{"formula": "Al3GaP4", "sg": "P-43m, no. 215", "case": "point defect Ir_Al, atomically ordered alloy, each species in equilibrium with its pure elemental phase", "xc": "r2SCAN with HSE06 band edges", "remark": "not checked against measurements", "defect formation energy at mid-gap [eV]": 2.64, "lowest-formation-energy charge state at midgap [e]": 0.00}
{"formula": "conversion of adsorbed CHC(O)O and adsorbed oxygen into adsorbed CC(O)O and adsorbed OH on Ir(100)", "xc": "rev-vdW-DF2", "C–H distance in the transition state, breaking bond [Å]": 1.38, "d(H–O) at the transition state for the incipient bond [Å]": 1.26, "ν_imag of the transition state (magnitude, slab frozen) [cm⁻¹]": 1514, "net Bader charge on the adsorbate in the activated complex [e]": -1.37, "E_ZPE(TS) − E_ZPE(IS) [eV]": -0.15}
{"formula": "Al7GaN8", "sg": "Cm, no. 8", "case": "vanadium-for-Ga substitution, ordered alloy", "xc": "HSE06", "remark": "this method missed its lab check", "q_max (stable charge states) [e]": 2, "lowest stable charge state [e]": -1}
{"formula": "the gas-phase protolysis Hf(CH3O)4 + CH3CH2OH → Hf(CH3CH2O)(CH3O)3 + CH3OH", "xc": "ωB97X-D3(BJ)", "change in entropy from reactants to products at 298 K and 1 bar [J/(mol K)]": 8.3, "ZPE correction to ΔH_rxn [kJ mol⁻¹]": 0.2}
{"formula": "diamond(100)-(2×1), with one H on each dimer atom, after replacing 4.0 H per nm² by F", "case": "reaction H(surface) + HF(g) → F(surface) + H2(g), 1.01 nm² supercell", "xc": "HSE06//r2SCAN+rVV10", "remark": "r2SCAN+rVV10 missed its lab check on metals", "mean differential reaction energy over the range from zero to this coverage [eV]": 0.86, "mean reaction energy between 1.0 nm⁻² and this coverage [eV]": 0.86}
{"formula": "a regular C-O bond near the interface of SiO2 on 4H-SiC(1-100)", "case": "0.4 Å into the amorphous SiO2 from interface 1, total charge 0, reaction: C-O + H2 → C-H + H-O", "xc": "r²SCAN", "remark": "one path at one site in one model; may include a change elsewhere in the stack; only H's modes are counted, with one too many at the saddle; not checked against measurements", "zero-point vibrational energy (ZPVE) correction to the forward barrier height, with H [eV]": 0.055, "forward-barrier shift from zero-point motion with deuterium [eV]": 0.039, "zero-point energy correction to the reverse barrier for hydrogen [eV]": -0.131, "zero-point energy correction to the reverse barrier for deuterium [eV]": -0.093, "zero-point energy contribution to ΔE of reaction, with hydrogen [eV]": 0.186, "ΔE_ZPE (reaction, D) [eV]": 0.132}
{"formula": "single Mg adatom on Si(111):CH3 with every top Si atom bearing one CH3", "case": "unreacted on the surface", "xc": "r2SCAN+rVV10", "remark": "this method missed its lab check", "E_bind vs. free atom (> 0 if bound) [eV]": 0.11}
{"formula": "gas-phase dissociative electron attachment e⁻ + ZnHPh → ZnH + Ph⁻", "xc": "CCSD(T)//ωB97X-D3(BJ)", "remark": "not checked against measurements", "thermochemical onset at 0 K [eV]": 2.64}
{"formula": "OH-terminated m-ZrO2(-111) (4.5 bridging OH nm⁻²)", "case": "Si atom (bonded to 2 H and 2 I, and to 2 O of the surface) of intact adsorbed SiH2I2, adsorption density 0.75 nm⁻²", "xc": "PBEsol ΔSCF on r2SCAN+rVV10 geometries", "remark": "not checked against measurements; at best metastable, as a reacted form is lower; a bond of the surface opens", "Si 2p3/2 core-level shift relative to Si bonded to 2 H and 2 I in gas-phase SiH2I2 [eV]": -2.10}
{"formula": "reactant complex of the gas-phase oxidative addition Ru(CH3)Cp(CO) + CH3OH → RuH(CH3O)(CH3)Cp(CO)", "case": "2S+1 = 1", "xc": "ωB97X-D3(BJ)", "O–H separation for the bond that undergoes scission in the reaction [Å]": 0.97, "O-H Mayer bond order (bond broken by the reaction)": 0.93, "r_Ru–O (bond formed during the reaction) [Å]": 2.18, "Mayer bond index of the Ru-O bond that the reaction creates": 0.31, "r_Ru–H (bond formed during the reaction) [Å]": 2.57, "Mayer bond index of the Ru-H bond that the reaction creates": 0.03}
{"formula": "polar orthorhombic (Pca21) HfO2 with In on 6.25% of the cation sites and compensating vacancies on 1.56% of the O sites", "case": "(111) layer under equibiaxial strain of 0%, one Hf30In2O63 special quasi-random cell, domain-wall-free switching with interchange of spacer and polar sublayers", "xc": "HSE06 on r2SCAN+rVV10 geometries", "remark": "not checked against measurements; may be too low, as this method's own top may lie elsewhere; another path to the same state is lower", "transition-state energy for polarization switching, relative to the initial polar state [meV per formula unit]": 59.2}
{"formula": "an O vacancy holding two H in amorphous InGaZnO4 of low density (4.75 g/cm³)", "case": "mean over sites", "xc": "HISS", "remark": "a learned potential made the glass; not checked against measurements", "trap depth Ec − Et (0/+2) [eV]": 0.21, "(+2/0) charge transition level below the conduction band minimum, after any downhill hop in each charge state [eV]": 0.16}
{"formula": "V_O near an interface of HfO2/SiO2/Si(001)", "case": "a-HfO2, 3.6 Å from interface 3 = 2nd SiO2/HfO2 interface, 3×Hf coordination", "xc": "TASK", "remark": "one site in one model; a metastable level in HSE06; not converged with the cell's size; a lower structure may be missing; the same calculation in HSE06 missed its lab check", "(+2/+1) charge transition level above the Si VBM [eV]": 0.63}
{"formula": "3R-molybdenum disulfide", "sg": "R3m, no. 160", "case": "point defect K_Mo", "xc": "HSE06", "nearest-neighbour K–S distance, charge state -1 [Å]": 2.70, "K displacement from the ideal lattice site, charge state -1 [Å]": 0.11, "nearest-neighbour K–S distance, charge state -2 [Å]": 2.67, "K displacement from the ideal lattice site, charge state -2 [Å]": 0.20, "nearest-neighbour K–S distance, charge state -3 [Å]": 2.68, "K displacement from the ideal lattice site, charge state -3 [Å]": 0.03}
{"formula": "rutile tin dioxide", "sg": "P42/mnm, no. 136", "case": "N_O-N_O, charge 0, spin 1, about C2h symmetry, nucleus: Sn with 5 O at 2.03 to 2.08 Å and 1 N at 2.10 Å, 2.1 Å from the atom with the most spin, mean of 2 alike", "xc": "DD-PBE0 on HSE06 geometries", "remark": "the isotropic part lacks core polarization", "a_iso(¹¹⁹Sn) [MHz]": 153, "axial component b of the tin-119 hyperfine tensor (A∥ = A_iso + 2b) [MHz]": 4.41}
{"formula": "TaSi2 (tantalum disilicide)", "sg": "P6222, no. 180", "case": "freestanding (0001) thin film (t = 1.31 nm), 6-atomic-layer-thick film", "xc": "r²SCAN", "remark": "not checked against measurements", "per-atom excess energy E_exc vs. bulk (0 K) [eV/atom]": 0.343, "effective surface energy γ_eff at 0 K (excess energy per nominal area) [J m⁻²]": 2.49}
{"formula": "the gas-phase oxidative addition Ir(hfac)(CO)2 + SiH4 → IrH(SiH3)(hfac)(CO)2", "case": "hfac: hexafluoroacetylacetonate", "xc": "transition-state theory with Eckart tunneling on PW6B95-D3(BJ)//ωB97X-D3(BJ)", "remark": "the same calculation in ωB97M-V missed its lab check on rates; may be far slower at low pressure", "log₁₀[k∞(100 °C)/(cm³ molec⁻¹ s⁻¹)]": -21.3, "log₁₀[k∞(200 °C)/(cm³ molec⁻¹ s⁻¹)]": -19.6, "log₁₀[k∞(300 °C)/(cm³ molec⁻¹ s⁻¹)]": -18.4, "log₁₀[k∞(400 °C)/(cm³ molec⁻¹ s⁻¹)]": -17.6}
{"formula": "metathesis reaction GaF3 + GeH4 → GaHF2 + GeH3F in the gas phase", "xc": "transition-state theory with Eckart tunneling on ωB97M-V//ωB97X-D3(BJ)", "remark": "not checked against measurements", "log10 P_rxn (per collision, T = 100 °C, high-pressure limit)": -6.9, "log10 P_rxn (per collision, T = 200 °C, high-pressure limit)": -6.1, "log10 P_rxn (per collision, T = 300 °C, high-pressure limit)": -5.6, "log10 P_rxn (per collision, T = 400 °C, high-pressure limit)": -5.2}
{"formula": "polar orthorhombic (Pca21) HfO2 with Al on 3.12% of the cation sites and P on 3.12% of the cation sites", "case": "stress-free, Hf30AlPO64 SQS supercell, one configuration", "xc": "r²SCAN", "remark": "a more distorted form of the stress-free polar phase is lower", "mean strain-clamped static permittivity, electronic plus ionic": 23.0, "clamped static relative permittivity along a (long axis)": 19.1, "static dielectric tensor component ε22 at constant strain": 24.4, "low-frequency dielectric constant along [001], the polar axis, at constant strain": 25.7}
{"formula": "monoclinic P21/c ZrO2 with 12.5% cation-site Tb doping and 3.12% of O sites vacant for charge compensation", "case": "stress-free, Zr28Tb4O62 SQS supercell, one configuration", "xc": "r²SCAN", "mean strain-clamped static permittivity, electronic plus ionic": 20.0, "ε_min^S (static, smallest principal value)": 17.2, "median principal value of the static relative permittivity tensor, constant strain": 20.6, "largest principal static εr at constant strain": 22.2}
{"formula": "wurtzite gallium nitride", "case": "Si_Ga-F_i, charge 0, Cs symmetry, local vibrational mode: the 7th highest of 10 found about its light atoms, shared by the defect's F and Si, in a phonon gap", "xc": "r²SCAN", "remark": "further local modes may be missing", "mode kinetic energy fraction on N at 2.45 Å from the defect's F": 0.02, "tilt of the defect F atom's oscillation direction away from the c-axis [°]": 62}
{"formula": "ZrN(100) + 28.6 O/nm² (adsorbed on the bare surface)", "case": "removal of one surface atom as NO(g), 0.84 nm² supercell", "xc": "rev-vdW-DF2//r2SCAN+rVV10", "remark": "not checked against measurements; a rebuilt layer, which a real surface needn't reach; an upper bound; its electronic state is in doubt; the slab may be too thin", "removal energy of the most easily removed site found, with surface species providing any ligands [eV]": 5.73}
{"formula": "HfZrO4", "sg": "Pc", "case": "Pt on Hf's site, polar orthorhombic phase, Hf and Zr in alternate (001) planes, charge -3, spin 1/2, about C1 symmetry, nucleus: O with 2 Zr at 2.05 to 2.19 Å and 1 Hf at 2.15 Å, 2.64 Å from the atom with the most spin", "xc": "HSE06", "remark": "this charge is never the stable one", "smallest-magnitude principal value of the ¹⁷O hyperfine tensor [MHz]": -23.8, "intermediate-magnitude principal value of the ¹⁷O hyperfine tensor [MHz]": -24.1, "¹⁷O principal hyperfine coupling constant (largest in magnitude) [MHz]": -66.9, "core-polarisation term of the isotropic ¹⁷O HFCC [MHz]": 11.7}
{"formula": "Si(OH)2F-OH + H2O (H3PO4-assisted) in water, Si-O bond cleavage", "case": "associative attack at 1 molar etchant, with 3 more water molecules included explicitly", "xc": "ωB97M-V/SMD//B3LYP-D4", "remark": "this method missed its lab check", "ΔE(IM3, adduct) relative to separated reactants [kJ mol⁻¹]": -40.8, "Eel(TS4, Si–O cleavage) − Eel(separated reactants) [kJ mol⁻¹]": -19.1, "product complex (PC) electronic energy relative to infinitely separated reactants [kJ mol⁻¹]": -42.2}